First-principles data

| Compound | Space group | Functional | Result |
|---|---|---|---|
| K3UBr6 | P21/c | r2SCAN+U | electron density of states mass 15 m_e; effective density of conduction states at 300 K 1.4e+21 per cm³; distance to the next conduction band of its spin 0.00 eV; distance to the conduction bottom of the other spin 0.11 eV; hole density of states mass 28 m_e; effective density of valence states at 300 K 3.6e+21 per cm³ |
| Eu<sub>2</sub>SeI<sub>2</sub> | R-3m | r2SCAN+rVV10 | electron density of states mass 1.6 m_e; effective density of conduction states at 300 K 5e+19 per cm³; distance to the next conduction band of its spin 1.74 eV; distance to the conduction bottom of the other spin 0.53 eV; hole mass 6.0 m_e; hole density of states mass 5.6 m_e |
| KTlNiF<sub>6</sub> | P-31c | r2SCAN+U | electron density of states mass 0.66 m_e; effective density of conduction states at 300 K 1.3e+19 per cm³; distance to the next conduction band of its spin 0.23 eV; distance to the conduction bottom of the other spin 0.05 eV; hole density of states mass 31 m_e; effective density of valence states at 300 K 4.3e+21 per cm³ |
| PbSmCuSe3 | Cmcm | r2SCAN+rVV10 | electron density of states mass 2.0 m_e; effective density of conduction states at 300 K 7.3e+19 per cm³; distance to the next conduction band 0.16 eV; hole mass 1.4 m_e; hole density of states mass 2.5 m_e; effective density of valence states at 300 K 1e+20 per cm³ |